Simulation summary

Formula & Symmetry & Case & Method & Remark & Result \\
\hline
BaScS$_2$F & P4/mmm & - & DFT (PBEsol) & - & directionally averaged long-wavelength refractive index 2.490 \\
Sr$_3$PCl$_3$ & Pm$\bar{3}$m & - & DFT (PBEsol) & - & directionally averaged long-wavelength refractive index 2.104; birefringence Δn (n$_e$ − n$_o$) 0.000 \\
La2S2Se & Immm & - & DFT (PBEsol) & - & directionally averaged long-wavelength refractive index 2.429 \\
YGaN$_2$ & P$\bar{4}$m2 & - & DFT (PBEsol) & - & directionally averaged long-wavelength refractive index 2.684 \\
KAuS$_2$ & P4/mbm & - & DFT (PBEsol) & - & directionally averaged long-wavelength refractive index 2.575 \\
CdGa$_2$O$_4$ & P$\bar{4}$2m & - & DFT (PBEsol) & - & directionally averaged long-wavelength refractive index 2.005 \\
Li$_2$InAlSe$_4$ & I$\bar{4}$ & - & DFT (PBEsol) & - & directionally averaged long-wavelength refractive index 2.368; birefringence Δn (n$_e$ − n$_o$) 0.072 \\
LiYTe$_2$ & P3m1 & - & DFT (PBEsol) & - & directionally averaged long-wavelength refractive index 2.752 \\
LiMgP & R$\bar{3}$m & - & DFT (PBEsol) & - & directionally averaged long-wavelength refractive index 2.624 \\
KLiZnSe$_2$ & I$\bar{4}$m2 & - & DFT (PBEsol) & - & directionally averaged long-wavelength refractive index 2.305 \\
Cs$_2$HgPo$_2$ & C2/m & +0.5% uniaxial strain along [001] & DFT (PBEsol) & doubtful & directionally averaged long-wavelength refractive index 2.454 \\
InAlO3 & R3c & - & DFT (PBEsol) & - & directionally averaged long-wavelength refractive index 2.064 \\